Calculated properties

Ru2Cu5Al5 (space group R3) by DFT (PBE) → formation energy -0.20 eV/atom
TiP (titanium monophosphide) (space group P63/mmc) by PET-OMat-S (machine-learned potential) → formation energy -1.20 eV/atom [measured: formation enthalpy = -1.47 eV/atom (hexagonal, 298 K)]
NdCoNi2B4 (space group Pm) by DFT (PBE) → formation energy -0.23 eV/atom
SnO (space group Cmce) by MACE-MPA-0 (machine-learned potential) (remark: doubtful: it includes the strain energy of another functional's geometry) → formation energy -1.29 eV/atom [measured: SnO (P4/nmm): formation enthalpy = -1.483 eV/atom (298 K)]
ordered W0.5Mo0.5Co3 (space group P4/mmm) by DFT (PBEsol) (remark: doubtful: it includes the strain energy of another functional's geometry) → formation energy -0.05 eV/atom
ordered Ta1.5Nb0.5TiC3 (space group Pm) by DFT (PBE) → formation energy -0.77 eV/atom
ordered AlTe0.25Se0.25S0.5 (space group P3m1) by rVV10 → formation energy -0.73 eV/atom
SiC (carborundum) (space group Pmma) by DFT (r2SCAN) → formation energy 0.54 eV/atom [measured: SiC (β, cubic, F-43m): formation enthalpy = -65.3 kJ/mol, or -0.338 eV/atom (298 K)]